compound, space group, theory, remark, result
C12H24CaCl2N6O7, "C2, no. 5", r2SCAN+rVV10, without LO-TO splitting, highest zone-center phonon frequency 3687 cm⁻¹
Pr2Br5, P21/m, r2SCAN+rVV10, -, vibrational free energy (50 K) 20 meV/atom; vibrational free energy (100 K) 13 meV/atom; vibrational free energy (200 K) -14 meV/atom; vibrational free energy (298 K) -54 meV/atom; vibrational free energy (600 K) -218 meV/atom; vibrational free energy (1000 K) -496 meV/atom
La2Ti2O5Se2, "C2/m, no. 12", r²SCAN, -, highest phonon frequency 1014 cm-1; highest longitudinal phonon frequency at gamma 1014 cm-1
thiospinel CuTi2S4, "Fd-3m, no. 227", r²SCAN, -, highest mode slope 7.1 cm-1/GPa; highest mode Gruneisen parameter 1.77; least Gruneisen parameter of modes from 50 cm-1 0.2; bulk modulus 100 GPa